Calculated properties

According to r²SCAN, MnCuAl2 (P4/mmm, no. 123) has a volume of 13.3 Å³/atom.
According to GGA-PBEsol, Bi2Os2O7 (Fd-3m, no. 227) has a volume of 12.5 Å³/atom.
According to r²SCAN, RhCu6 (R-3m, no. 166) has a volume of 11.9 Å³/atom.
According to r²SCAN+rVV10, Cu2AlSe3 (Imm2, no. 44) has a volume of 20.9 Å³/atom.
According to r²SCAN, TaNi (R-3m, no. 166) has a volume of 13.9 Å³/atom.
At the r²SCANh level, BiSc3Nb4(PO4)8(SO4)4 (P1, no. 1) shows a volume of 14.5 Å³/atom.
At the r²SCAN level, Ti3Al7 (C2/m, no. 12) shows a volume of 15.7 Å³/atom.
According to r²SCAN, SrCdAl3 (I-4m2, no. 119) has a volume of 23.1 Å³/atom.
According to r²SCAN, double perovskite La2NiPtO6 has a volume of 12.4 Å³/atom.
According to r²SCAN+rVV10, Pr2UN3 (C2/m, no. 12) has a volume of 16.2 Å³/atom.
According to r²SCAN+U, Mg24Ni7CoO32 (Pm-3m, no. 221) has a volume of 9.2 Å³/atom.
According to r²SCAN, Ti16Fe15Ge (Fm-3m) has a volume of 13.6 Å³/atom.
According to r²SCAN+rVV10, Ta7S12 (P-31m) has a volume of 18.4 Å³/atom.
At the r²SCAN+rVV10 level, TlTaSe3 (Pnma) shows a volume of 25.7 Å³/atom.
At the r²SCAN level, La3Nb8O24 (C2/m, no. 12) shows a volume of 14.0 Å³/atom.
According to r²SCAN+U, Sr3Ga2O6 (R-3c, no. 167) has a volume of 16.1 Å³/atom.